* stack of pseudomorphic Si0.75Ge0.25 on Si(001), interface 1: TASK (remark: not checked against measurements) conduction band offset (CBM of Si less that of Si0.75Ge0.25) -0.08 eV